LuAlO3 (Cmcm) was studied in r²SCAN, where its effective electron mass in the b direction equals 0.39 m₀, its electron effective mass along a equals 0.39 m₀ and its conduction-band effective mass along c equals 0.43 m₀.

the sodium barium fluoride NaBa4F10 (No. 12) was studied in r²SCAN, where its electron effective mass along a equals 2.8 m₀ and its effective electron mass in the b direction equals 4.6 m₀.

the cesium potassium zinc fluoride Cs2KZn2F7 (No. 139) was studied in r²SCAN, where its in-plane (ab) electron effective mass equals 0.48 m₀ and its conduction-band effective mass along c equals 0.50 m₀.

Within r2SCAN+rVV10, the sodium thallium indium bromide NaTl4In3Br8 (No. 166) is found to have an in-plane (ab) electron effective mass of 0.30 m₀ and a conduction-band effective mass along c of 0.29 m₀.

Within r²SCAN, KCoNpN3 (P-1) is found to have an electron effective mass along a of 0.47 m₀ and an electron m* at 2° relative to [01−1] of 2.8 m₀.

the potassium sodium protactinium selenide K2NaPaSe4 (No. 10) was studied in r2SCAN+rVV10, where its effective electron mass in the b direction equals 3.4 m₀.

the titanium vanadium chloride Ti2VCl6 (No. 12) was studied in r2SCAN+U+rVV10, where its effective electron mass in the b direction equals 6.6 m₀.

Within r²SCAN, the magnesium manganese sulfide MgMn2S4 (No. 10) is found to have an effective electron mass in the b direction of 0.87 m₀ and an electron effective mass along [10−1] of 4.2 m₀.

Within r2SCAN+rVV10, SrSn2S4 (Pnma) is found to have a conduction-band effective mass along c of 0.49 m₀, an effective electron mass in the b direction of 0.79 m₀ and an electron effective mass along a of 2.3 m₀.

Within r2SCAN+rVV10, Cs4SrSn3Se9 (R3) is found to have an in-plane (ab) electron effective mass of 0.48 m₀ and a conduction-band effective mass along c of 0.51 m₀.

Within r²SCAN, the silver vanadium oxide AgV3O8 (No. 164) is found to have an in-plane (ab) electron effective mass of 1.2 m₀ and a conduction-band effective mass along c of 3.4 m₀.

the cesium zinc indium fluoride CsZn2In2F7 (No. 155) was studied in r²SCAN, where its in-plane (ab) electron effective mass equals 0.47 m₀.

Within r2SCAN+U, the lithium thallium cerium bromide LiTlCe2Br8 (No. 10) is found to have an effective electron mass in the b direction of 15 m₀.

the cesium scandium neptunium telluride Cs2Sc2NpTe6 (No. 12) was studied in r2SCAN+rVV10, where its electron effective mass along a equals 2.3 m₀ and its effective electron mass in the b direction equals 3.0 m₀.

C14H10N8S2 (P-1) was studied in r2SCAN+rVV10, where its electron m* at 7° relative to [11−1] equals 6.8 m₀ and its electron m* at 24° relative to [011] equals 12 m₀.

the sodium terbium yttrium selenide Na2TbYSe4 (No. 10) was studied in r2SCAN+rVV10, where its effective electron mass in the b direction equals 0.45 m₀, its electron mass 2° off the a-axis equals 0.46 m₀ and its effective mass of electrons at an angle of 2° to the normal of the ab plane equals 0.67 m₀.